Relaxed structures from a DFT study of interstitial F at the 1/2⟨110⟩ 60° dislocation in Ir (Fm-3m)

They can include metastable forms and reference structures, such as a clean host or a free molecule. Learned potentials proposed many of the starting structures, and made any amorphous part.

The defect in the dipole's cell (FIr630), relaxed in PBEsol with the first 420 atoms held:
631
Lattice="41.2196 0 -0.6772 1.2199 26.5685 0.7014 0 0 8.1259" pbc="T T T"
Ir 24.336 1.26 -0.314
Ir 26.027 3.374 -0.24
Ir 32.51 5.323 -0.163
Ir 27.737 5.492 -0.171
Ir 22.82 5.698 -0.175
Ir 37.247 5.254 -0.142
Ir 34.148 7.5 -0.118
Ir 38.822 7.468 -0.115
Ir 29.502 7.641 -0.119
Ir 24.94 7.872 -0.109
Ir 20.484 8.04 -0.073
Ir 35.735 9.694 -0.085
Ir 40.367 9.702 -0.11
Ir 31.114 9.81 -0.072
Ir 26.536 10.019 -0.053
Ir 16.011 7.983 0.024
Ir 21.998 10.23 -0.01
Ir 28.119 12.183 -0.007
Ir 23.564 12.403 0.025
Ir 17.475 10.246 0.074
Ir 19.005 12.484 0.07
Ir 25.146 14.57 0.064
Ir 15.953 14.682 0.139
Ir 20.551 14.695 0.09
Ir 22.118 16.889 0.12
Ir 12.946 10.178 0.213
Ir 14.444 12.432 0.158
Ir 11.351 14.57 0.23
Ir 23.715 19.074 0.159
Ir 11.497 7.925 0.259
Ir 9.859 12.287 0.304
Ir 23.893 25.694 0.313
Ir 8.376 9.992 0.387
Ir 5.27 12.09 0.448
Ir 6.76 14.384 0.36
Ir 2.274 7.549 0.544
Ir 6.922 7.704 0.468
Ir 3.773 9.811 0.503
Ir 2.463 0.949 0.604
Ir 3.997 3.19 0.607
Ir 0.762 5.301 0.563
Ir 5.506 5.436 0.586
Ir 7.292 1.122 0.678
Ir 8.803 3.365 0.669
Ir 10.305 5.602 0.677
Ir 12.145 1.304 0.775
Ir 17.028 1.386 0.948
Ir 13.699 3.519 0.879
Ir 21.9 1.357 1.022
Ir 18.641 3.585 1.041
Ir 28.447 3.265 1.122
Ir 23.597 3.489 1.104
Ir 15.245 5.711 1.092
Ir 34.88 5.274 1.2
Ir 39.614 5.263 1.228
Ir 30.131 5.398 1.186
Ir 25.317 5.599 1.183
Ir 20.22 5.746 1.175
Ir 36.484 7.469 1.239
Ir 41.159 7.496 1.235
Ir 31.819 7.558 1.235
Ir 27.206 7.746 1.238
Ir 18.258 8.008 1.315
Ir 22.705 7.995 1.259
Ir 33.421 9.737 1.276
Ir 38.051 9.682 1.26
Ir 28.818 9.905 1.289
Ir 24.265 10.141 1.319
Ir 19.733 10.259 1.379
Ir 25.842 12.299 1.363
Ir 21.284 12.469 1.398
Ir 22.851 14.649 1.43
Ir 5.482 23.209 1.39
Ir 6.988 25.452 1.382
Ir 13.752 7.978 1.495
Ir 15.216 10.219 1.49
Ir 16.726 12.467 1.462
Ir 13.652 14.636 1.533
Ir 18.251 14.704 1.465
Ir 24.428 16.827 1.468
Ir 15.171 16.891 1.512
Ir 19.802 16.921 1.481
Ir 12.038 19.034 1.535
Ir 16.707 19.131 1.51
Ir 21.382 19.122 1.511
Ir 8.789 21.141 1.481
Ir 13.537 21.285 1.504
Ir 18.272 21.353 1.531
Ir 10.291 23.387 1.456
Ir 15.081 23.522 1.514
Ir 11.82 25.629 1.454
Ir 12.154 12.372 1.579
Ir 9.054 14.484 1.645
Ir 10.546 16.768 1.584
Ir 7.398 18.868 1.626
Ir 23.007 21.306 1.554
Ir 24.653 23.467 1.613
Ir 19.867 23.557 1.579
Ir 16.652 25.742 1.564
Ir 21.483 25.749 1.647
Ir 9.222 7.81 1.74
Ir 10.664 10.097 1.656
Ir 7.565 12.187 1.735
Ir 5.95 16.577 1.71
Ir 26.309 25.604 1.682
Ir 6.079 9.893 1.807
Ir 4.466 14.286 1.794
Ir 1.602 3.119 1.934
Ir 3.131 5.362 1.928
Ir 4.603 7.618 1.871
Ir 1.461 9.747 1.895
Ir 2.972 12.011 1.86
Ir 4.875 1.031 1.997
Ir 6.399 3.274 1.99
Ir 7.892 5.521 1.958
Ir 9.719 1.218 2.072
Ir 11.224 3.461 2.081
Ir 14.583 1.353 2.225
Ir 19.468 1.397 2.347
Ir 16.165 3.555 2.34
Ir 12.782 5.647 2.277
Ir 24.336 1.26 2.395
Ir 21.138 3.581 2.435
Ir 26.027 3.374 2.469
Ir 32.51 5.323 2.546
Ir 27.737 5.492 2.538
Ir 17.706 5.741 2.507
Ir 22.82 5.698 2.534
Ir 37.247 5.254 2.567
Ir 34.148 7.5 2.59
Ir 38.822 7.468 2.594
Ir 29.502 7.641 2.589
Ir 24.94 7.872 2.6
Ir 20.484 8.04 2.636
Ir 35.735 9.694 2.624
Ir 40.367 9.702 2.598
Ir 31.114 9.81 2.636
Ir 16.011 7.983 2.732
Ir 26.536 10.019 2.656
Ir 21.998 10.23 2.698
Ir 28.119 12.183 2.702
Ir 23.564 12.403 2.733
Ir 17.475 10.246 2.783
Ir 19.005 12.484 2.778
Ir 25.146 14.57 2.772
Ir 15.953 14.682 2.848
Ir 20.551 14.695 2.799
Ir 17.486 16.921 2.847
Ir 22.118 16.889 2.828
Ir 6.395 21.055 2.807
Ir 11.166 21.22 2.848
Ir 7.888 23.301 2.78
Ir 12.688 23.464 2.837
Ir 9.407 25.544 2.772
Ir 12.946 10.178 2.922
Ir 14.444 12.432 2.867
Ir 11.351 14.57 2.938
Ir 12.857 16.839 2.896
Ir 9.711 18.96 2.923
Ir 14.371 19.093 2.871
Ir 19.045 19.142 2.863
Ir 23.715 19.074 2.867
Ir 15.905 21.333 2.87
Ir 20.639 21.343 2.898
Ir 17.475 23.554 2.904
Ir 14.233 25.7 2.857
Ir 11.497 7.925 2.968
Ir 9.859 12.287 3.013
Ir 8.244 16.68 2.993
Ir 22.258 23.529 2.953
Ir 23.893 25.694 3.022
Ir 19.07 25.762 2.969
Ir 8.376 9.992 3.096
Ir 6.76 14.384 3.069
Ir 6.922 7.704 3.177
Ir 3.773 9.811 3.212
Ir 5.27 12.09 3.156
Ir 2.463 0.949 3.312
Ir 3.997 3.19 3.316
Ir 0.762 5.301 3.272
Ir 5.506 5.436 3.295
Ir 2.274 7.549 3.253
Ir 7.292 1.122 3.386
Ir 8.803 3.365 3.377
Ir 10.305 5.602 3.386
Ir 12.145 1.304 3.484
Ir 13.699 3.519 3.587
Ir 17.028 1.386 3.657
Ir 21.9 1.357 3.731
Ir 18.641 3.585 3.749
Ir 28.447 3.265 3.831
Ir 23.597 3.489 3.813
Ir 15.245 5.711 3.801
Ir 34.88 5.274 3.908
Ir 39.614 5.263 3.937
Ir 30.131 5.398 3.894
Ir 25.317 5.599 3.892
Ir 20.22 5.746 3.883
Ir 36.484 7.469 3.947
Ir 41.159 7.496 3.944
Ir 31.819 7.558 3.943
Ir 27.206 7.746 3.947
Ir 18.258 8.008 4.023
Ir 22.705 7.995 3.968
Ir 33.421 9.737 3.985
Ir 38.051 9.682 3.968
Ir 28.818 9.905 3.998
Ir 24.265 10.141 4.028
Ir 19.733 10.259 4.088
Ir 25.842 12.299 4.071
Ir 21.284 12.469 4.106
Ir 22.851 14.649 4.139
Ir 5.482 23.209 4.098
Ir 6.988 25.452 4.091
Ir 13.752 7.978 4.203
Ir 15.216 10.219 4.199
Ir 16.726 12.467 4.17
Ir 13.652 14.636 4.241
Ir 18.251 14.704 4.174
Ir 24.428 16.827 4.177
Ir 15.171 16.891 4.221
Ir 19.802 16.921 4.19
Ir 12.038 19.034 4.244
Ir 16.707 19.132 4.218
Ir 21.382 19.122 4.219
Ir 8.789 21.141 4.19
Ir 13.537 21.285 4.213
Ir 18.272 21.353 4.239
Ir 10.291 23.387 4.164
Ir 15.081 23.522 4.222
Ir 11.82 25.629 4.163
Ir 12.154 12.372 4.288
Ir 10.546 16.768 4.292
Ir 7.398 18.868 4.335
Ir 23.007 21.306 4.263
Ir 24.653 23.467 4.322
Ir 19.867 23.557 4.287
Ir 16.652 25.742 4.273
Ir 9.222 7.81 4.449
Ir 10.664 10.097 4.365
Ir 7.565 12.187 4.444
Ir 9.054 14.484 4.353
Ir 5.95 16.577 4.419
Ir 26.309 25.604 4.39
Ir 21.483 25.749 4.355
Ir 6.079 9.893 4.516
Ir 4.466 14.286 4.503
Ir 1.602 3.119 4.642
Ir 3.131 5.362 4.637
Ir 4.603 7.618 4.579
Ir 1.461 9.747 4.604
Ir 2.972 12.011 4.569
Ir 4.875 1.031 4.705
Ir 6.399 3.274 4.699
Ir 7.892 5.521 4.667
Ir 9.719 1.218 4.78
Ir 11.224 3.461 4.79
Ir 14.583 1.353 4.933
Ir 16.165 3.555 5.048
Ir 12.782 5.647 4.985
Ir 24.336 1.26 5.103
Ir 19.468 1.397 5.056
Ir 21.138 3.581 5.144
Ir 26.027 3.374 5.178
Ir 27.737 5.492 5.246
Ir 17.706 5.741 5.216
Ir 22.82 5.698 5.243
Ir 32.51 5.323 5.254
Ir 37.247 5.254 5.275
Ir 34.148 7.5 5.299
Ir 38.822 7.468 5.302
Ir 29.502 7.641 5.298
Ir 24.94 7.872 5.308
Ir 20.484 8.04 5.344
Ir 35.735 9.694 5.333
Ir 40.367 9.702 5.307
Ir 31.114 9.81 5.345
Ir 16.011 7.983 5.441
Ir 26.536 10.019 5.365
Ir 21.998 10.23 5.407
Ir 28.119 12.183 5.411
Ir 23.564 12.403 5.442
Ir 17.475 10.246 5.492
Ir 19.005 12.484 5.487
Ir 25.146 14.57 5.481
Ir 20.551 14.695 5.508
Ir 22.118 16.889 5.537
Ir 6.395 21.055 5.516
Ir 7.888 23.301 5.489
Ir 12.688 23.464 5.546
Ir 9.407 25.544 5.481
Ir 12.946 10.178 5.63
Ir 14.444 12.432 5.576
Ir 11.351 14.57 5.647
Ir 15.953 14.682 5.556
Ir 12.857 16.839 5.605
Ir 17.486 16.921 5.556
Ir 9.711 18.96 5.631
Ir 14.371 19.093 5.58
Ir 19.045 19.142 5.572
Ir 23.715 19.074 5.576
Ir 11.166 21.22 5.557
Ir 15.905 21.333 5.579
Ir 20.639 21.343 5.607
Ir 17.475 23.554 5.613
Ir 14.233 25.7 5.565
Ir 11.497 7.925 5.676
Ir 9.859 12.287 5.722
Ir 8.244 16.68 5.702
Ir 22.258 23.529 5.662
Ir 23.893 25.694 5.73
Ir 19.07 25.762 5.678
Ir 8.376 9.992 5.804
Ir 6.76 14.384 5.778
Ir 6.922 7.704 5.885
Ir 3.773 9.811 5.921
Ir 5.27 12.09 5.865
Ir 2.463 0.949 6.021
Ir 3.997 3.19 6.024
Ir 0.762 5.301 5.981
Ir 5.506 5.436 6.003
Ir 2.274 7.549 5.961
Ir 7.292 1.122 6.095
Ir 8.803 3.365 6.086
Ir 10.305 5.602 6.094
Ir 12.145 1.304 6.192
Ir 13.699 3.519 6.296
Ir 17.028 1.386 6.366
Ir 21.9 1.357 6.439
Ir 28.447 3.265 6.539
Ir 23.597 3.489 6.521
Ir 18.641 3.585 6.458
Ir 15.245 5.711 6.509
Ir 34.88 5.274 6.617
Ir 39.614 5.263 6.645
Ir 30.131 5.398 6.603
Ir 25.317 5.599 6.6
Ir 20.22 5.746 6.592
Ir 36.484 7.469 6.656
Ir 41.159 7.496 6.652
Ir 31.819 7.558 6.652
Ir 27.206 7.746 6.655
Ir 18.258 8.008 6.732
Ir 22.705 7.995 6.677
Ir 33.421 9.737 6.694
Ir 38.051 9.682 6.677
Ir 28.818 9.905 6.707
Ir 24.265 10.141 6.737
Ir 19.733 10.259 6.796
Ir 25.842 12.299 6.78
Ir 21.284 12.469 6.815
Ir 22.851 14.649 6.848
Ir 5.482 23.209 6.807
Ir 6.988 25.452 6.799
Ir 13.752 7.978 6.912
Ir 15.216 10.219 6.908
Ir 16.726 12.467 6.879
Ir 18.251 14.704 6.882
Ir 24.428 16.827 6.886
Ir 15.171 16.891 6.929
Ir 19.802 16.921 6.899
Ir 16.707 19.132 6.927
Ir 21.382 19.122 6.928
Ir 8.789 21.141 6.899
Ir 13.537 21.285 6.922
Ir 18.272 21.353 6.948
Ir 10.291 23.387 6.873
Ir 15.081 23.522 6.931
Ir 11.82 25.629 6.871
Ir 12.154 12.372 6.997
Ir 13.652 14.636 6.95
Ir 10.546 16.768 7.001
Ir 7.398 18.868 7.043
Ir 12.038 19.034 6.952
Ir 23.007 21.306 6.971
Ir 24.653 23.467 7.03
Ir 19.867 23.557 6.996
Ir 16.652 25.742 6.982
Ir 10.664 10.097 7.074
Ir 9.054 14.484 7.062
Ir 5.95 16.577 7.128
Ir 26.309 25.604 7.099
Ir 21.483 25.749 7.064
Ir 9.222 7.81 7.158
Ir 6.079 9.893 7.224
Ir 7.565 12.187 7.153
Ir 4.466 14.286 7.211
Ir 3.131 5.362 7.346
Ir 4.603 7.618 7.288
Ir 1.461 9.747 7.313
Ir 2.972 12.011 7.277
Ir 4.875 1.031 7.414
Ir 1.602 3.119 7.351
Ir 6.399 3.274 7.407
Ir 7.892 5.521 7.376
Ir 9.719 1.218 7.489
Ir 11.224 3.461 7.498
Ir 14.583 1.353 7.642
Ir 12.782 5.647 7.694
Ir 19.468 1.397 7.765
Ir 16.165 3.555 7.757
Ir 21.138 3.581 7.852
Ir 17.706 5.741 7.925
Ir 6.395 21.055 8.225
Ir 7.888 23.301 8.198
Ir 9.407 25.544 8.19
Ir 12.857 16.839 8.313
Ir 17.486 16.921 8.265
Ir 9.711 18.96 8.34
Ir 14.371 19.093 8.289
Ir 19.045 19.142 8.28
Ir 11.166 21.22 8.266
Ir 15.905 21.333 8.287
Ir 20.639 21.343 8.316
Ir 12.688 23.464 8.254
Ir 17.475 23.554 8.321
Ir 14.233 25.7 8.274
Ir 8.244 16.68 8.411
Ir 22.258 23.529 8.371
Ir 19.07 25.762 8.387
Ir 29.184 1.047 -0.289
Ir 34.023 0.86 -0.247
Ir 38.847 0.851 -0.174
Ir 35.644 3.051 -0.184
Ir 30.857 3.167 -0.22
Ir 40.431 3.074 -0.124
Ir 37.293 11.893 -0.069
Ir 38.829 14.117 -0.065
Ir 40.347 16.355 -0.094
Ir 41.826 18.596 -0.099
Ir 32.691 11.985 -0.034
Ir 34.266 14.154 -0.003
Ir 29.706 14.348 0.034
Ir 35.832 16.338 0.009
Ir 31.285 16.515 0.073
Ir 26.728 16.736 0.105
Ir 37.341 18.553 0.075
Ir 32.877 18.676 0.121
Ir 34.541 20.748 0.059
Ir 28.333 18.9 0.152
Ir 30.037 21.052 0.201
Ir 25.349 21.24 0.21
Ir 40.393 20.866 0.326
Ir 31.867 23.18 0.274
Ir 27.037 23.385 0.269
Ir 28.721 25.508 0.339
Ir 3.668 16.475 0.438
Ir 36.984 23.047 0.389
Ir 33.588 25.269 0.366
Ir 0.672 11.948 0.55
Ir 2.175 14.205 0.508
Ir 41.851 23.087 0.518
Ir 38.507 25.22 0.462
Ir 36.427 0.833 1.139
Ir 31.613 0.933 1.082
Ir 26.76 1.157 1.053
Ir 38.035 3.045 1.196
Ir 33.255 3.088 1.151
Ir 41.109 14.151 1.245
Ir 34.991 11.921 1.305
Ir 39.592 11.908 1.261
Ir 30.4 12.071 1.333
Ir 36.549 14.111 1.325
Ir 38.091 16.323 1.322
Ir 39.593 18.549 1.342
Ir 3.983 20.987 1.34
Ir 2.155 25.294 1.283
Ir 31.984 14.25 1.371
Ir 27.428 14.464 1.404
Ir 33.553 16.395 1.405
Ir 29.015 16.631 1.447
Ir 35.107 18.508 1.442
Ir 30.618 18.793 1.5
Ir 26.031 18.996 1.512
Ir 38.158 20.783 1.611
Ir 32.36 20.942 1.56
F 36.148 20.858 1.563
Ir 27.72 21.153 1.565
Ir 29.442 23.288 1.629
Ir 34.276 23.044 1.673
Ir 31.146 25.398 1.704
Ir 2.844 18.652 1.837
Ir 39.398 23.073 1.799
Ir 36.003 25.169 1.769
Ir 0.058 0.9 1.915
Ir 1.393 16.4 1.873
Ir 40.955 25.257 1.879
Ir 29.185 1.047 2.418
Ir 34.021 0.858 2.464
Ir 38.848 0.851 2.537
Ir 35.644 3.049 2.525
Ir 30.856 3.169 2.49
Ir 1.56 20.939 2.496
Ir 40.429 3.073 2.583
Ir 37.293 11.893 2.64
Ir 38.829 14.115 2.648
Ir 40.347 16.356 2.624
Ir 41.817 18.608 2.624
Ir 32.69 11.985 2.675
Ir 34.267 14.153 2.703
Ir 29.706 14.349 2.741
Ir 35.833 16.331 2.728
Ir 3.072 23.135 2.674
Ir 4.576 25.365 2.696
Ir 31.288 16.518 2.784
Ir 26.727 16.736 2.814
Ir 37.357 18.547 2.764
Ir 32.883 18.69 2.85
Ir 28.331 18.9 2.862
Ir 30.038 21.053 2.931
Ir 25.349 21.239 2.913
Ir 40.37 20.896 3.039
Ir 31.857 23.179 2.998
Ir 27.04 23.385 2.977
Ir 28.723 25.509 3.047
Ir 3.667 16.475 3.146
Ir 5.109 18.754 3.073
Ir 34.544 20.798 3.067
Ir 36.937 23.051 3.124
Ir 33.587 25.264 3.101
Ir 2.175 14.205 3.217
Ir 41.85 23.093 3.229
Ir 38.503 25.218 3.173
Ir 0.673 11.948 3.258
Ir 36.429 0.832 3.848
Ir 31.608 0.937 3.791
Ir 26.761 1.157 3.761
Ir 38.035 3.047 3.905
Ir 33.254 3.09 3.86
Ir 34.99 11.922 4.014
Ir 39.593 11.905 3.97
Ir 30.401 12.073 4.043
Ir 36.551 14.105 4.032
Ir 41.109 14.148 3.955
Ir 38.09 16.333 4.037
Ir 3.978 20.987 4.05
Ir 2.155 25.294 3.992
Ir 31.987 14.248 4.078
Ir 27.429 14.464 4.113
Ir 33.561 16.403 4.112
Ir 35.133 18.534 4.138
Ir 39.567 18.614 4.085
Ir 29.013 16.632 4.154
Ir 30.616 18.792 4.211
Ir 26.029 18.994 4.22
Ir 32.349 20.923 4.313
Ir 37.91 20.858 4.309
Ir 27.678 21.151 4.27
Ir 29.434 23.287 4.338
Ir 34.384 23.027 4.416
Ir 31.147 25.395 4.415
Ir 2.846 18.651 4.545
Ir 39.393 23.05 4.5
Ir 36.029 25.191 4.482
Ir 0.058 0.899 4.623
Ir 1.393 16.399 4.581
Ir 40.945 25.254 4.589
Ir 29.185 1.048 5.127
Ir 34.027 0.852 5.172
Ir 38.861 0.86 5.246
Ir 35.642 3.051 5.233
Ir 30.857 3.167 5.197
Ir 1.54 20.941 5.205
Ir 40.429 3.072 5.292
Ir 37.293 11.893 5.349
Ir 40.346 16.362 5.326
Ir 41.821 18.601 5.325
Ir 32.692 11.986 5.383
Ir 38.826 14.122 5.355
Ir 34.267 14.159 5.413
Ir 35.832 16.327 5.434
Ir 3.076 23.129 5.385
Ir 4.574 25.364 5.405
Ir 29.71 14.357 5.451
Ir 31.29 16.511 5.49
Ir 26.727 16.735 5.522
Ir 37.32 18.601 5.493
Ir 32.884 18.657 5.536
Ir 28.333 18.903 5.571
Ir 35.489 20.824 5.609
Ir 30.01 21.05 5.629
Ir 25.346 21.238 5.625
Ir 40.358 20.884 5.744
Ir 31.849 23.163 5.701
Ir 27.032 23.383 5.686
Ir 5.112 18.752 5.78
Ir 36.939 22.998 5.813
Ir 33.571 25.271 5.796
Ir 28.718 25.509 5.756
Ir 2.176 14.204 5.925
Ir 3.668 16.475 5.855
Ir 41.837 23.09 5.934
Ir 38.508 25.223 5.881
Ir 0.674 11.944 5.966
Ir 31.606 0.94 6.501
Ir 26.761 1.156 6.47
Ir 36.436 0.838 6.556
Ir 38.038 3.05 6.615
Ir 33.253 3.092 6.569
Ir 34.99 11.923 6.723
Ir 39.593 11.905 6.677
Ir 30.401 12.074 6.75
Ir 36.549 14.108 6.746
Ir 41.11 14.147 6.659
Ir 38.089 16.337 6.732
Ir 2.151 25.292 6.7
Ir 31.985 14.246 6.789
Ir 27.429 14.463 6.82
Ir 33.559 16.403 6.821
Ir 39.569 18.598 6.777
Ir 4.008 20.983 6.764
Ir 29.015 16.632 6.864
Ir 35.11 18.552 6.869
Ir 30.618 18.79 6.911
Ir 26.03 18.994 6.929
Ir 32.34 20.91 6.945
Ir 37.891 20.836 7.022
Ir 27.678 21.152 6.988
Ir 29.432 23.288 7.047
Ir 34.426 23.072 7.101
Ir 31.144 25.396 7.121
Ir 39.387 23.036 7.205
Ir 36.056 25.194 7.193
Ir 0.056 0.897 7.333
Ir 1.393 16.399 7.288
Ir 2.848 18.651 7.25
Ir 40.945 25.249 7.297
Ir 1.552 20.935 7.897
Ir 3.073 23.13 8.089
Ir 4.575 25.364 8.113
Ir 5.109 18.755 8.49
